1. amorphous 2:1:1 indium-gallium-zinc oxide, Ga atom (neighbours O at 1.84, 1.85, 1.86, 2.08 and 2.11 Å; nearest metal Zn at 2.87 Å; 2.54 Å from the defect) at interstitial H (charge +1; as a hydroxyl; nearest metals Zn at 2.5 Å, Ga at 2.5 Å, In at 2.6 Å, Ga at 2.7 Å and In at 2.8 Å): r2SCAN ΔSCF (remark: not checked against measurements; a learned potential made the glass; without the cell's charged background, about 0.2 eV higher per unit of positive charge) Ga 2p binding energy relative to the average for gallium in the defect-free film 0.13 eV
2. amorphous 1:4:1 indium-gallium-zinc oxide, metal with a share of the trapped electrons at an O vacancy holding one H (charge -1; with two electrons trapped on metals): HSE06 ΔSCF on r2SCAN geometries (remark: not checked against measurements; a learned potential made the glass; without the cell's charged background, about 0.2 eV higher per unit of positive charge; some sites may ionize in a larger cell; some sites include a lasting rearrangement of the glass; most sites are probably less stable than at charge +1) Ga 2p XPS binding-energy shift from the element's average in the defect-free film (mean over 7 Ga-occupied sites) -0.60 eV, Ga 2p binding energy minus its mean value in the defect-free film (minimum over 7 Ga sites) -1.06 eV, Ga 2p binding energy minus its mean over Ga atoms in the defect-free film, highest of 7 sites where the atom in question is Ga 0.20 eV
3. amorphous 5:1:6 indium-gallium-zinc oxide, random atom, defect-free: LAK ΔSCF on r2SCAN geometries (remark: not checked against measurements; a learned potential made the glass) mean Ga 2p core-level binding-energy shift over 8 sites (relative to the Ga mean in the defect-free film) -0.04 eV, Ga 2p binding energy minus its mean over Ga atoms in the defect-free film, lowest of 8 sites -0.19 eV, Ga 2p core-level binding energy shift relative to the Ga average in the defect-free film (maximum over 8 sites) 0.18 eV, 1σ width of the Ga 2p core-level shift (CLS) distribution for 8 sites 0.15 eV, site-averaged Ga 2p CLS in 4-fold oxygen coordination (5 sites, site BE minus mean Ga BE in the defect-free film) -0.06 eV, site-averaged Ga 2p CLS in 5-fold oxygen coordination (3 sites, site BE minus mean Ga BE in the defect-free film) -0.01 eV
4. a-InGaZnO4 (cooling rate 270 K/ps), Ga atom (neighbours O at 1.85, 1.86, 1.86 and 1.93 Å; nearest metal In at 3.05 Å; 2.41 Å from the defect) at an O vacancy (charge +2; the missing O was bonded to 1 In and 2 Ga; nearest metals Ga at 2.1 Å, In at 2.2 Å, Ga at 2.4 Å, Zn at 3.0 Å and Ga at 3.0 Å): r2SCAN ΔSCF (remark: not checked against measurements; a learned potential made the glass; includes a lasting rearrangement of the glass; without the cell's charged background, about 0.2 eV higher per unit of positive charge) Ga 2p binding energy relative to the average for gallium in the defect-free film 0.49 eV
5. am-Ga2O3, Ga atom (neighbours O at 1.78, 1.84, 1.85 and 1.86 Å; nearest metal Ga at 2.80 Å; 2.35 Å from the defect) at an O vacancy (charge +2; the missing O was bonded to 3 Ga; nearest metals Ga at 2.2 Å, Ga at 2.4 Å, Ga at 2.7 Å, Ga at 3.4 Å and Ga at 3.5 Å): HSE06 ΔSCF on r2SCAN geometries (remark: not checked against measurements; a learned potential made the glass; without the cell's charged background, about 0.2 eV higher per unit of positive charge) Ga 2p binding energy relative to the average for gallium in the defect-free film 0.19 eV
6. amorphous In-Ga-Zn oxide (In:Ga:Zn = 1:3:2), Ga atom (neighbours O at 1.79, 1.81, 1.87 and 2.11 Å; nearest metal Ga at 3.13 Å; 3.92 Å from the defect) at an O vacancy (charge +2; the missing O was bonded to 3 Ga; nearest metals Ga at 1.9 Å, Ga at 1.9 Å, Ga at 2.4 Å, Zn at 2.7 Å and Zn at 3.1 Å): r2SCAN ΔSCF (remark: not checked against measurements; a learned potential made the glass; without the cell's charged background, about 0.2 eV higher per unit of positive charge) Ga 2p binding energy relative to the average for gallium in the defect-free film 0.69 eV
7. amorphous indium-gallium oxide (1:1 In:Ga), Ga atom (neighbours O at 1.82, 1.85, 1.86 and 1.90 Å; nearest metal In at 3.00 Å), defect-free, quenched sample 4: HSE06 ΔSCF on r2SCAN geometries (remark: not checked against measurements; a learned potential made the glass) Ga 2p binding energy relative to the average for gallium in the defect-free film 0.30 eV
8. hexagonal gallium nitride, H_i-F_i, charge 0, atom: Ga with 3 N at 1.91 to 1.93 Å and 1 F at 1.94 Å, 1.9 Å from the defect: HSE06 ΔSCF on r2SCAN geometries (remark: such values missed their lab check, which had only other elements) ΔEB(Ga 2p) relative to the perfect crystal 0.66 eV